Co2GeO5 (C2/m) | r2SCAN+U | V/N: 11 Å³ per atom
Y4O5 (Pbca) | r²SCAN | heat of formation: -3.5 eV per atom